First-principles data

| Compound | Method | Remark | Log10 of the forward rate constant in s⁻¹ (200 °C) | Log10 of the forward rate constant in s⁻¹ (300 °C) | Log10 of the forward rate constant in s⁻¹ (400 °C) | Log10 of the backward rate constant in s⁻¹ (300 °C, per site at unit coverages) |
|---|---|---|---|---|---|---|
| Mo–ligand bond cleavage in Mo((CH3)3CN)(N(CH3)2)* yielding Mo(N(CH3)2)* + (CH3)3CN* on Mo(111) | harmonic transition-state theory on r²SCAN+rVV10//rev-vdW-DF2 | the same calculation in rev-vdW-DF2 missed its lab check on barriers | -1.3 | 1.2 | 2.9 | 5.0 |